DFT results

formula  symmetry  case  theory  remark  E_vac − E_CBM [eV]  experimental value
monoclinic Ag2HgSiS3Te  Cm  (010) surface plane, 7.9 Å film  hybrid DFT (HSE06)  -  4.06  -
SrHN  I4mm  (110) surface, 7.9 Å film  HLE17  -  1.42  -
orthorhombic HfSnS4  Pmc21  freestanding sheet, 2 layers  vdW-DF-cx  -  6.20  -
hexagonal Rb2NaP  P63/mmc  (10-10) surface plane, 9.1 Å film  BLYP  -  1.05  -
InGa4Sb5  Imm2  (010) surface, 10.9 Å film  DFT (r2SCAN)  -  3.98  -
orthorhombic TeO2  Fdd2  (010) surface plane, 13.2 Å film  r2SCAN+D4  -  2.57  -
HPbOI  C2/m  sheet, 2 layers  DFT (LDA)  -  3.93  -
monoclinic Zn3Se2Te  Cc  (010) surface plane, 6.1 Å film  DFT (r2SCAN)  -  3.50  -
Ge2PtSe2Te2  -  freestanding sheet  DFT (PBEsol)  -  4.64  -
monoclinic InGaNAs  Cm  (010) surface plane, 9.2 Å film  hybrid DFT (HSE06)  -  4.44  -
monoclinic K2CdSbH  P21/m  (010) surface plane, 4.8 Å film  mBEEF  -  1.47  -
orthorhombic Y2Se2Te  Immm  (100) surface plane, 8.4 Å film  DFT (r2SCAN)  -  3.32  -
orthorhombic KLiO  Cmce  (001) surface plane, 12.8 Å film  r2SCAN+D4  -  1.77  -
InGaAlP3  Cmc21  (110) surface, 11.6 Å film  DFT (r2SCAN)  -  3.73  -
tetragonal HgTlCl  P4/nmm  (100) surface plane, 4.4 Å film  r2SCAN+SOC  -  3.11  -
YFBr2  -  neutral yttrium monovacancy in a sheet, 36-atom cell  r2SCAN+rVV10  -  6.79  -
LaHI2  -  neutral hydrogen monovacancy in a sheet, 64-atom cell  r2SCAN+D3(BJ)-ATM  -  3.47  -
CuInS2  R3m  (11-20) surface, 5.8 Å film  r2SCAN+D4  -  4.45  CuInS2 (chalcopyrite, I-42d): electron affinity = 4.04 eV
GeSi5  P21/m  (010) surface, 7.7 Å film, hydrogen-capped  BEEF-vdW  -  3.64  -
orthorhombic K2MgH3F  Immm  (001) surface plane, 13.3 Å film  hybrid DFT (HSE06)  -  0.53  -
AlSe  P63mc  sheet, 4 layers  r2SCAN+D3(BJ)  -  3.93  -
monoclinic ordered Hg0.25Zn0.75S0.25Se0.75  Cm  (010) surface plane, 6.0 Å film  DFT (LDA)  -  4.41  -
monoclinic ZrPtSe2Te2  Cm  freestanding sheet, 2 layers  r2SCAN+D3(BJ)  doubtful  4.92  -
zircon ScVO4  -  (110) surface plane, 9.6 Å film  hybrid DFT (HSE06)  -  4.68  -
orthorhombic Bi2Se2Te  Immm  (100) surface plane, 10.6 Å film  hybrid DFT (HSE06)  -  4.50  -
tetragonal Tl2MnSiSe4  I-42m  (100) surface plane, 11.9 Å film  DFT (r2SCAN)  not the ground state  4.96  -
rhombohedral ordered Cd0.5Zn0.5Se  R3m  (11-20) surface plane, 10.3 Å film  SOGGA  -  4.21  -
orthorhombic V2Cr2GaSe8  Imm2  (110) surface plane, 5.0 Å film  hybrid DFT (HSE06)  doubtful: this k-mesh is coarse for a metal  5.09  -
MgZnS2  P3m1  (11-20) surface, 7.8 Å film  mBEEF  -  3.10  -
orthorhombic Cs3AgF4  Immm  (100) surface plane, 10.1 Å film  WC  -  1.13  -
orthorhombic InAl2Sb3  Imm2  (010) surface plane, 6.7 Å film  TPSS  -  4.75  -
orthorhombic Ca2MgS3  Immm  (001) surface plane, 11.6 Å film  WC  -  1.54  -